| compound | space group | experiment | theory | remark | density [g/cm³] |
|---|---|---|---|---|---|
| In₂VO₅ | No. 63 | In2VO5 (Pnma): density 6.52 g/cm³ (single crystal, measured density) | r2SCAN+U | - | 5.69 |
| In₇Ga₂Bi₂ | No. 12 | - | r²SCAN | elastically unstable | 7.78 |
| monoclinic double perovskite Sr₂YbNbO₆ | - | - | r²SCAN | - | 6.45 |
| Pb₆In₁₀S₂₁ | No. 12 | - | r²SCAN | - | 5.99 |
| WTe2 | P-6m2 | WTe2 (orthorhombic, Pmn21): density 9.44 g/cm³ | r2SCAN+rVV10 | elastically unstable | 8.59 |
| SrPt₂GeSb | No. 11 | - | r²SCAN | elastically unstable | 10.4 |
| Mn₃Te₂Se₂ | No. 12 | - | r²SCAN | elastically unstable | 5.88 |
| BaSr₆Ca₅ | No. 12 | - | r²SCAN | - | 2.31 |
| Ni₅As₂ | No. 185 | - | r²SCAN | - | 9.01 |
| PdSe₂ | No. 64 | PdSe2 (distorted pyrite-type orthorhombic, Pbca): density 6.77 g/cm³ | r2SCAN+rVV10 | elastically unstable | 6.93 |
| V₃Te₂Se₄ | No. 156 | - | r2SCAN+rVV10 | - | 5.83 |
| Ag₃Zn₄Al₂ | No. 12 | - | r²SCAN | - | 7.59 |